OFR2 predicts that ScHfZrAl₃ [Imm2] (remark: doubtful: it includes the strain energy of another functional's geometry) has an E_mix (ref. ScZr₂Al₃ and ScHf₂Al₃, both Imma) of -0.200 meV atom⁻¹.